Computed values

Within r²SCAN+rVV10 with HSE06 band edges, a film of hexagonal Ti(10-11) on orthorhombic SiS<sub>2</sub>(010) (remark: this method failed a lab check: a barrier's change between two metals on one substrate) is found to have an electron barrier of 1.78 eV and a hole barrier of 2.10 eV. Within HSE06 + SOC, ZnTe/Mg<sub>0.6875</sub>Hg<sub>0.3125</sub>Se (substrate: ZnTe(001)) is found to have an electron barrier from the first layer into the second of -1.06 eV, a hole barrier from the first layer into the second of 0.936 eV, a calculated first layer's gap of 1.99 eV and a calculated second layer's gap of 1.86 eV. Within r²SCAN+rVV10, tetragonal TiAl<sub>3</sub>(112) on B2 TbZn(110) is found to have a work of separation of 2.55 J/m², a shortest distance across of 2.55 Å and a contact potential of 0.546 eV. Within r²SCAN+rVV10, hexagonal InN(10-10) on hexagonal AlN(10-10) is found to have a work of separation of 1.92 J/m², a shortest distance across of 1.55 Å and an interface dipole of 0.315 eV. Within r²SCAN+rVV10 with HSE06 band edges, a film of orthorhombic PtSi(011) on hexagonal CdSe(10-10) (remark: this method failed a lab check: a barrier's change between two metals on one substrate) is found to have an electron barrier of 0.0284 eV and a hole barrier of 1.43 eV. Within r²SCAN+rVV10, cubic ZnS(110) on tetragonal PbTiO<sub>3</sub>(100) is found to have a work of separation of 0.736 J/m², a shortest distance across of 2.04 Å and an interface dipole of 1.13 eV. body-centered cubic Li(110) on rhombohedral Ti<sub>2</sub>O<sub>3</sub>(01-12) was studied in r²SCAN+rVV10, where its work of separation equals 1.32 J/m², its shortest distance across equals 1.84 Å and its contact potential equals 0.401 eV. Within r²SCAN+rVV10, Cmcm TiSi2(010) on P-3m1 Ge2As2Te5(0001) is found to have a shortest distance across of 2.68 Å and an interface dipole of -0.546 eV.